PBEsol ΔSCF on r²SCAN+rVV10 geometries run on clean (-111)-oriented monoclinic ZrO2 surface, surface Zr atom (bonded to 6 O, and to N of the adsorbate; 0.8 Å below the adsorbate-free surface's top heavy atom) beside intact adsorbed SiMe2(NMe2)2, coverage 0.75 per nm² (remark: its lab check passed, but had no case like this; less sure for a transition metal in a compound) finished: Zr 3d5/2 binding energy shift relative to the substrate peak = -0.15 eV
PBEsol ΔSCF on r²SCAN+rVV10 geometries run on CH3-terminated amorphous SiO2 (4.1 Si-CH3 nm⁻²), Zr atom (bonded to 4 Cl, and to 2 O of the surface) of intact adsorbed ZrCl4, coverage 0.69 per nm² (remark: not checked against measurements; one small patch, and a learned potential made the glass; at best metastable, as a reacted form is lower; less sure for a transition metal in a compound) finished: Zr 3d5/2 binding energy shift relative to Zr bonded to 4 Cl in gas-phase ZrCl4 = -2.02 eV